HSE06 ΔSCF on r2SCAN+rVV10 geometries predicts that a surface Zr atom (bonded to 5 O, and to Cl of the adsorbate; 1.0 Å below the adsorbate-free surface's top heavy atom; one of 2 alike) beside the adsorbed product of the step SiCl3* → SiCl2* + Cl* (earlier: Si2Cl6 dissociates at its bond to SiCl3; SiCl3 = trichlorosilyl) on bare (-111) surface of monoclinic ZrO2 (adsorbed at an areal density of 0.75/nm²) (remark: its lab check passed, but had no case like this; its calibration, in a metal, may not carry over; the product may have lower forms; less sure for a transition metal in a compound) has a core-level Zr 3d5/2 binding energy (from the vacuum level of the adsorbate-free surface, calibrated to one measured line) of 187.09 eV.